DFT results

crystal; case; method; remark; ¹⁷O quadrupolar coupling constant C_Q [MHz]
InGaZnO4 in the amorphous phase; "O atom (bonded to 1 In and 2 Zn; 3.62 Å from the defect) at interstitial H (charge +1; as a hydroxyl; nearest metals Zn at 2.5 Å, Ga at 2.5 Å, In at 2.6 Å, Zn at 2.6 Å and In at 2.9 Å)"; LAK on r2SCAN geometries; "such values missed their lab check; a learned potential made the glass; includes a lasting rearrangement of the glass"; 5.94